Calculated properties

Within transition-state theory on ωB97M-V//r2SCAN+rVV10, the reaction C8H11O3Si* + H* → C8H12O3Si at a full inhibitor layer of trimethoxy(phenyl)silane (bound by SiPh(OMe)3 + H* → SiC8H11O2* + CH4O; 2.1 per nm²) on amorphous SiO2 with 4.1 OH per nm² (1.45 nm² cell) (remark: r2SCAN+rVV10 missed its lab check on layers' densities and losses; one patch of a glass that a learned potential made; the reference surface relaxed to a lower form; the slab has a lower form; with estimated vibrations) is found to have a log10 of the forward reaction rate constant in s⁻¹, T = 250 °C of -4.8.